DFT results

- BeAl2SiN4 (space group Pc): r²SCAN+rVV10 atomic volume 9 Å³/atom
- tetragonal Pd₇Fe₅ (space group P4/mmm): r²SCAN K0 180 GPa
- tetragonal HfZrO₄ (HZO) (space group P4̄m2), Naᵢ: the study of a defect (r²SCAN, against HSE06's band edges, with one trapped carrier's self-interaction removed) formation energy of the defect with the Fermi level at mid-gap, under growth conditions that favour it 1.40 eV, interstitial E_f at EF = Eg/2 (elemental chemical potential) 1.27 eV
- triclinic La₅Te₇ (space group P1̄): r²SCAN+rVV10 total magnetic moment per atom 0.0 μ_B/atom
- orthorhombic In₂PbK₂O₆ (space group Cmcm): r²SCAN Eb (hydrogenic donor) 98.5 meV, orbit radius of a donor electron in the hydrogenic model 8.6 Å, total (electronic + ionic) dielectric constant ε0 for screening of a point charge 8.7
- hexagonal Zn₂Pt₃La (space group P6/mmm): r²SCAN calculated bandgap 0.0 eV
- Ti6Ge5 (space group Ibam), (010) surface: the study of a molecule's splitting in DFT (RPBE, on a path from the gas that only a learned potential relaxed) (remark: on (010)) RPBE energy barrier for dissociative chemisorption of N₂(g) 0.00 eV
- tetragonal Fe₂LaGe₂ (001) surface (space group I4/mmm): r²SCAN WF 2.1 eV